Simulation summary

formula, case, functional, remark, Mg dopant solution energy vs. rock-salt MgO taken in and monoclinic ZrO2 expelled [eV per Mg], "vacuum-level step change ΔΔE_vac (doped minus undoped, dopant side minus opposite side) [eV]"
"slab model of the monoclinic ZrO2 (001) surface (P21/c, free-standing, 6 cation layers)", dopants in the second cation layer: 1 Mg for Zr and 1 O vacancy in a bare 2×1 cell of 54 Å², PBEsol on r²SCAN+rVV10 geometries, not checked against measurements, 0.871, -0.11